Calculated properties

crystal	symmetry	case	functional	result
Re4As5S4	F-43m	(100) surface	r²SCAN	r²SCAN adsorption energy of N 1.03 eV
orthorhombic NiNd2BaO5	Immm	(0 1 5) surface plane	r2SCAN+U	surface formation energy 1.0 J m-2